At the HSE06+D3(BJ) level, C4H5F2NO2 in P21/c shows a calculated direct band gap of 7.269 eV.